Calculated properties

[rVV10] rhombohedral CaS2O6 (R3): bulk modulus B0 = 13 GPa
[DFT (r2SCAN)] rhombohedral La6Rh2CoAu (R3), V(Rh)⁰ (next to 1 Au and 6 La), 30-atom cell: DOS near EF (about ±0.4 eV) = 0.900 states/eV per atom
[DFT-PBEsol] tetragonal MgIn2Ga (I-4m2), (110) slab, 4.4 Å film: theoretical E_gap = 0.00 eV
[hybrid DFT (HSE06)] monoclinic Ca2ZnGa6 (C2/m), Ga(i)⁰, 36-atom cell: DOS near EF (about ±0.4 eV) = 0.257 states/eV per atom
[GAM] cubic IrPdCuGa (F-43m), V(Pd)⁰, 32-atom cell: DOS near EF (about ±0.4 eV) = 0.461 states/eV per atom
[hybrid DFT (HSE06)] cubic Nb2VMo (F-43m), (110) slab, 4.5 Å film (remark: doubtful: it includes the strain energy of another functional's geometry): γ_surf = 2.49 J/m^2
[DFT (r2SCAN)] orthorhombic In3GaP3Sb (Amm2), V(P)⁰ (next to 1 Ga and 3 In), 32-atom cell, from the pure elements: ΔEf = 2.80 eV
[hybrid DFT (HSE06)] NaRhS2 (P-3m1): theoretical E_gap = 2.13 eV
[DFT (r2SCAN)] orthorhombic Sc3Au3ZnSn2 (Amm2) (remark: doubtful: the k-mesh, or the interpolation on it, may be too coarse): lattice parameter a = 3.753 Å, length of lattice vector b = 13.05 Å, c lattice constant = 7.326 Å
[DFT (r2SCAN)] cubic WAl12 (Im-3), Ti(Al), 8.33% Ti: lattice parameter a = 7.559 Å, ⟨d⟩ from the doped site to its 11 NNs = 2.816 Å, ΔV/V (per-atom volumes) = 0.773 %
[MGGAC] orthorhombic La4Zn4Si3Ge (Imm2): DOS near EF (about ±0.4 eV) = 0.563 states/eV per atom
[DFT (r2SCAN)] orthorhombic HfZr2Rh3 (Immm), (010) slab, 8.7 Å film: DOS near EF (about ±0.2 eV) = 0.771 states/eV per atom
[hybrid DFT (HSE06)] rhombohedral IrF3 (R-3c), (11-20) slab, 4.9 Å film: γ_surf = 1.25 J/m^2
[DFT-PBEsol] BaZnP2O7 (P-1), Ga substituting for Zn, 1 in 4: substitution energy E_sub = 1.41 eV
[r2SCAN+SOC] orthorhombic CsK2CdF5 (Immm): me* = 0.54 m_e
[hybrid DFT (HSE06)] RbBrF2 (R-3m): theoretical widest band gap in the vicinity of the Fermi level = 4.625 eV, theoretical gap between the highest occupied and lowest unoccupied levels = 4.625 eV
[DFT-PBEsol] rhombohedral Hf6NO (R-3), (11-20) slab, 11.0 Å film: γ_surf = 2.64 J/m^2
[hybrid DFT (HSE06)] triclinic Mg2Zn6S2Te5I (P1), close pair (remark: doubtful): theoretical widest band gap in the vicinity of the Fermi level = 1.644 eV
[rev-vdW-DF2] hexagonal ordered In0.5Ga0.5S (P63mc): theoretical min. direct gap = 0.867 eV
[TM] SrIrNiSb2, (100) film, about 11 Å thick (on the ordered crystal's own axes): DOS near EF (about ±0.2 eV) = 0.651 states/eV per atom
[HSE12s] rhombohedral NiB4 (R-3m), (11-20) slab, 7.2 Å film: E_vac − EF = 5.20 eV
[BEEF-vdW] monoclinic RhPoBr (C2/m), two-dimensional crystal, 3 layers: theoretical min. direct gap = 0.814 eV
[hybrid DFT (HSE06)] orthorhombic FrRbSb3 (Fmmm), V(Fr)⁰, 30-atom cell: theoretical widest band gap in the vicinity of the Fermi level = 0.516 eV, theoretical gap between the highest occupied and lowest unoccupied levels = 0.000 eV
[DFT (r2SCAN)] MnCoO4 (Imma), (110) surface, 8.0 Å film (remark: doubtful): max. atomic spin moment ms = 2.653 Bohr magnetons